Fr$_2$CuAmCl$_6$ [Fm-3m] was studied in r2SCAN+rVV10, where its site moments (Cu) equals -0.21 μB and its site moments (Am) equals 5.95 μB.
Within r2SCAN+rVV10, Tl3UNp3S8 [R-3m] is found to have a site moments (U) of 2.08 μB and a site moments (Np) of 3.57 μB.
Within r2SCAN, TiMnCu4Al2 [P4/mmm] is found to have a site moments (Ti) of 0.16 μB and a site moments (Mn) of 3.82 μB.
Ni2Ir [Cmcm] was studied in r2SCAN, where its site moments (Ir) equals 0.42 μB.
TlCeBr$_4$ [C2/c] was studied in r2SCAN+U, where its site moments (Ce) equals 1.00 μB.
Pd2Pt9Ag [P4/mmm] was studied in r2SCAN, where its site moments (Pd) equals 0.21 μB.
BaScSb [I4/mmm] was studied in r2SCAN+rVV10, where its site moments (Ba) equals 0.07 μB, its site moments (Sc) equals 0.48 μB and its site moments (Sb) equals -0.03 μB.
Gd7Rh3 [P63mc] was studied in r2SCAN, where its site moments (Rh) equals -0.14 μB.
Within r2SCAN, Ca$_2$NiRhGe$_2$ [P-4m2] is found to have a site moments (Ni) of 0.49 μB and a site moments (Rh) of 0.26 μB.
Within r2SCAN+U, Na$_3$Li$_2$PuO$_6$ [C2/m] is found to have a site moments (Pu) of 1.26 μB.
CuCo2O4 [I41/amd] was studied in r2SCAN+U, where its site moments (Cu) equals 0.63 μB, its site moments (Co) equals 0.03 μB and its site moments (O) equals 0.07 μB.
Ba3CeMnS6 [R-3c] was studied in r2SCAN+rVV10, where its site moments (Ce) equals 0.33 μB and its site moments (Mn) equals 4.22 μB.
Fr$_2$KCmF$_6$ [I4/m] was studied in r2SCAN, where its site moments (Cm) equals 6.35 μB.
Within r2SCAN+rVV10, TlPb$_2$NpBr$_8$ [P2/m] is found to have a site moments (Np) of 3.75 μB.
Within r2SCAN, Ag$_3$Mn(IO$_3$)$_6$ [P-1] is found to have a site moments (Mn) of 3.30 μB.
Within r2SCAN, Fe$_5$Pt [Cmmm] is found to have a site moments (Pt) of 0.60 μB.
EuPtH$_6$ [R-3m] was studied in r2SCAN, where its site moments (Eu) equals 6.77 μB.
Within r2SCAN, Ni$_9$SbAs$_2$ [P4/mmm] is found to have a site moments (As) of 0.06 μB.
Cr$_2$ZrS$_4$ [C2/m] was studied in r2SCAN, where its site moments (Cr) equals 3.05 μB and its site moments (Zr) equals 0.27 μB.
CsCaPuBr$_6$ [P-31c] was studied in r2SCAN+rVV10, where its site moments (Pu) equals 4.80 μB.
GdZn3 [Cmcm] was studied in r2SCAN, where its site moments (Gd) equals 7.18 μB.
Rb$_3$U$_3$GeSe$_8$ [R-3m] was studied in r2SCAN+rVV10, where its site moments (U) equals 2.24 μB.
RbLiCrCl$_6$ [C2] was studied in r2SCAN+U+rVV10, where its site moments (Cr) equals 2.21 μB.
Within r2SCAN, La$_{10}$In$_3$Sn$_3$ [P-62m] is found to have a site moments (Sn) of -0.04 μB.